crystal & space group & theory & result \\
\hline
Ti2MnRh & Fm-3m & DFT (r2SCAN) & interband imaginary permittivity ε″ at 0.5 eV 46; interband imaginary permittivity ε″ at 0.75 eV 29; interband imaginary permittivity ε″ at 1 eV 25; interband imaginary permittivity ε″ at 1.25 eV 29; interband imaginary permittivity ε″ at 1.5 eV 38; interband imaginary permittivity ε″ at 2 eV 39 \\
CaMg3Al2 & C2/m & DFT (r2SCAN) & interband imaginary permittivity ε″ at 3 eV 9.1; interband imaginary permittivity ε″ at 5 eV 2.4 \\
YRhCu$_{4}$ & F$\bar{4}$3m, #216 & DFT (r2SCAN) & interband imaginary permittivity ε″ at 0.5 eV 89; interband imaginary permittivity ε″ at 0.75 eV 46; interband imaginary permittivity ε″ at 1 eV 21; interband imaginary permittivity ε″ at 1.25 eV 43; interband imaginary permittivity ε″ at 1.5 eV 44; interband imaginary permittivity ε″ at 2 eV 20 \\
La$_{8}$Ir$_{3}$PdTe$_{4}$ & R$\bar{3}$m, #166 & r2SCAN+rVV10 & interband imaginary permittivity ε″ at 3 eV 17; interband imaginary permittivity ε″ at 5 eV 9.2 \\
Zr$_{9}$S$_{2}$ & I4$_{1}$/amd, #141 & DFT (r2SCAN) & interband imaginary permittivity ε″ at 3 eV 15; interband imaginary permittivity ε″ at 5 eV 8.5 \\
Zr$_{2}$Ni$_{9}$Al & P4/mmm, #123 & DFT (r2SCAN) & interband imaginary permittivity ε″ at 3 eV 20; interband imaginary permittivity ε″ at 5 eV 7.1 \\
V6SiSb & Pm-3 & DFT (r2SCAN) & interband imaginary permittivity ε″ at 0.5 eV 68; interband imaginary permittivity ε″ at 0.75 eV 53; interband imaginary permittivity ε″ at 1 eV 50; interband imaginary permittivity ε″ at 1.25 eV 45; interband imaginary permittivity ε″ at 1.5 eV 32; interband imaginary permittivity ε″ at 2 eV 31 \\
AgCuScSe$_{3}$ & Cmcm, #63 & r2SCAN+rVV10 & interband imaginary permittivity ε″ at 3 eV 10; interband imaginary permittivity ε″ at 5 eV 7.1 \\
CaIr4Ge2 & P42/mnm & DFT (r2SCAN) & interband imaginary permittivity ε″ at 3 eV 18; interband imaginary permittivity ε″ at 5 eV 7.5 \\
La3MgGa2 & P-3m1 & DFT (r2SCAN) & interband imaginary permittivity ε″ at 3 eV 11; interband imaginary permittivity ε″ at 5 eV 6.0 \\
AgSn$_{4}$Te$_{5}$ & I4/mmm, #139 & r2SCAN+rVV10 & interband imaginary permittivity ε″ at 3 eV 15; interband imaginary permittivity ε″ at 5 eV 3.6 \\
ScMg$_{5}$Ga$_{6}$ & Immm, #71 & DFT (r2SCAN) & interband imaginary permittivity ε″ at 3 eV 14; interband imaginary permittivity ε″ at 5 eV 4.0 \\
Y$_{2}$Pt$_{4}$InGa$_{3}$ & P$\bar{4}$m2, #115 & DFT (r2SCAN) & interband imaginary permittivity ε″ at 3 eV 8.5; interband imaginary permittivity ε″ at 5 eV 7.4 \\
Mn$_{6}$FeCo & P4/mmm, #123 & DFT (r2SCAN) & interband imaginary permittivity ε″ at 0.5 eV 24; interband imaginary permittivity ε″ at 0.75 eV 35; interband imaginary permittivity ε″ at 1 eV 40; interband imaginary permittivity ε″ at 1.25 eV 38; interband imaginary permittivity ε″ at 1.5 eV 33; interband imaginary permittivity ε″ at 2 eV 28 \\
Ba$_{4}$CrNb$_{3}$O$_{12}$ & Im$\bar{3}$m, #229 & r2SCAN+U & interband imaginary permittivity ε″ at 0.5 eV 1.2; interband imaginary permittivity ε″ at 0.75 eV 14; interband imaginary permittivity ε″ at 1 eV 5.7; interband imaginary permittivity ε″ at 1.25 eV 2.0; interband imaginary permittivity ε″ at 1.5 eV 0.91; interband imaginary permittivity ε″ at 2 eV 0.20 \\
Zr4NS & I41md & DFT (r2SCAN) & interband imaginary permittivity ε″ at 3 eV 14; interband imaginary permittivity ε″ at 5 eV 7.0 \\